Crystal & Space group & Functional & Mean distance from the Ni site to its 7 nearest neighbours [Å] \\
\hline
NiCuNaSe2 & Cm & r²SCAN & 2.531 \\